r2SCAN+U predicts that MnSeO3 (Pnma) has a Mn 3d orbital occupancy per atom of 5.2, an occupied Mn 3d band center relative to the valence band maximum of -2.33 eV, a Se 4p orbital occupancy per atom of 2.1, an occupied Se 4p band center relative to the valence band maximum of -5.58 eV, an O 2p orbital occupancy per atom of 5.0 and an occupied O 2p band center relative to the valence band maximum of -3.67 eV.